Simulation summary

compound, symmetry, system, method, remark, "local moment on the W atom (charge +5, in its PAW sphere) [μB]", "local moment on the W atom (charge +4, in its PAW sphere) [μB]"
Zn2SnO4, P4122, interstitial W, r2SCAN, the spin is unsure; a lower state may be missing; the guest may have taken a host atom's site; this charge state isn't settled, 0.83, 1.67